First-principles data

Task: estimate the r²SCAN + spin-orbit coupling result for LuAlB4 (Pbam) (r²SCAN geometry, c < a < b setting).
Answer: product ρλ of resistivity and mean free path (constant mean free path, along a) 33.2 ×10⁻¹⁶ Ω m², product ρλ of resistivity and mean free path (constant mean free path, along b) 33.2 ×10⁻¹⁶ Ω m², product ρλ of resistivity and mean free path (constant mean free path, along c) 13.6 ×10⁻¹⁶ Ω m² and product ρλ of resistivity and mean free path (constant mean free path, from the conductivity's mean over directions) 22.4 ×10⁻¹⁶ Ω m²

Task: estimate the ωB97M-V//ωB97X-D3(BJ) result for gaseous Al(Me-amd) (name: (N,N'-dimethylacetamidinato)aluminium).
Answer: ground-state spin multiplicity 1

Q: What does scalar-relativistic MP2 give for the nitrogen–aluminum neutral-atom pair in isolation (lowest state identified, spin-unrestricted SCF) (remark: unlike r2SCAN's)?
A: The net number of unpaired spins (0.125 Å apart) is 2 and the net number of unpaired spins (1.5 Å apart) is 0.00.

Task: estimate the r²SCAN+rVV10 result for m-HfO2 (space group P21/c) with substitutional Y at 6.25% and Gd at 6.25% of cation sites plus charge-compensating vacancies at 3.12% of O sites (zero pressure, one Hf28Y2Gd2O62 SQS).
Answer: mean static permittivity (at fixed strain) 17.2, lowest principal static permittivity (at fixed strain) 14.8, middle principal static permittivity (at fixed strain) 17.6 and highest principal static permittivity (at fixed strain) 19.1

Q: What does r²SCAN+rVV10 give for the band of the bend of OH bonded to two Al and Hf (the lower in wavenumber of 2 such; 2 modes per cell) at the reacting site after the step O-HfCl3* + H2O → O-HfCl2(OH)* + HCl (earlier: HfCl4 binds at O-H and loses Cl as HCl) on hydroxylated α-Al2O3(0001), with 15.3 bridging OH per nm² (1.4 nm² cell) (remark: not checked against measurements; the product may have lower forms; less sure, as it couples to atoms that were held)?
A: The infrared intensity (per cell, field normal to the surface) is 9.1 km/mol.

Q: What does transition-state theory on r²SCAN+rVV10 give for the reaction Si-O + HF → Si-F + H-O of one molecule with one Si-O bond in vitreous Si2N2O (one typical bond, r = 1.64 Å, θ(Si–O–Si) = 114°, nearest neighbors of attacked Si: 1 O and 3 N, of leaving O: 2 Si) (remark: not checked against measurements; a learned potential made the glass; the attacked bond doesn't fully break; no tunnelling or back reaction)?
A: The log10 of the prefactor in s⁻¹ (including the zero-point term, 25 °C) is 13.4, the log10 of the rate constant in s⁻¹ (once the molecule is beside the bond, 400 °C) is -0.7, the log10 of the rate per bond in s⁻¹ (in equilibrium with the gas at 1 bar, 400 °C) is -7.8, the log10 of the prefactor in s⁻¹ (including the zero-point term, 400 °C) is 13.1, the log10 of the rate constant in s⁻¹ (once the molecule is beside the bond, 900 °C) is 5.1 and the log10 of the rate per bond in s⁻¹ (in equilibrium with the gas at 1 bar, 900 °C) is -2.1.

Q: What does PBE0-D3(BJ)//ωB97X-D3(BJ) give for the gas-phase dissociative ionization e⁻ + Ti(vinyl)(OMe)3 → Ti(OMe)3 + C2H3⁺ + 2 e⁻ (remark: not checked against measurements)?
A: The thermochemical threshold energy at 0 K is 11.38 eV.

Task: estimate the r²SCAN+rVV10 result for the etch step (*O)3Si(OH) + HF(g) + HF(g) → (*O)2SiF(OH) + *OH + HF(g) (HF breaking the Si-O back bond, with a second HF as the proton's relay) on α-cristobalite SiO2(101) with 4.9 single silanols per nm² (1.63 nm² cell) (remark: not checked against measurements; a better way to the gas may need less).
Answer: desorption energy of the gaseous product 0.62 eV

Task: estimate the B2GP-PLYP-D3(BJ)//ωB97X-D3(BJ) result for the electron-attachment-induced cleavage of vapor-phase MoCl4I into neutral MoCl3I and the atomic chlorine anion (remark: not checked against measurements).
Answer: thermochemical threshold energy at 0 K -1.40 eV

Task: estimate the DD-PBE0 result for O interstitial in amorphous In-Ga-Zn-O (In:Ga:Zn = 1:3:2) (at a site where it rests at charge 0 as a peroxide ion, with O bonded to Zn at 2.06 Å, In at 2.16 Å, Zn at 2.17 Å, and O bonded to Zn at 1.94 Å, Zn at 1.99 Å, Fermi level at the conduction band minimum, against ½O2) (remark: a learned potential made the glass; not checked against measurements, and a related check on crystals missed; a single hole may be bound too weakly; one site in one model).
Answer: formation energy (charge -1) -0.30 eV

Task: estimate the transition-state theory on rev-vdW-DF2//r²SCAN+rVV10 result for aniline adsorbed on TiN(111) slab with NH groups filling all the positions that would continue the N sublattice (0.93 nm² supercell, gas pressure 10 Pa) (remark: not checked against measurements).
Answer: log10 of the equilibrium fractional coverage by the intact molecule, ignoring reactions (250 °C) -8.3

Q: What does ωB97M-V/C-PCM//B3LYP-D4 give for the aqueous-phase oxidation of Si(GeH3)(OH)2-GeH3 (a model cluster for SiGe) with H2O2 at the Si-Ge bond (3 additional explicit water molecules, 1 M etchant, stepwise oxidation) (remark: this method missed its lab check; the change with temperature is unreliable; ωB97M-V's barriers for Ge and SiGe are far above those from measured etch rates)?
A: The log10 of the Eyring rate per bond in s⁻¹ (80 °C, 1 mol/L of etchant) is -3.7.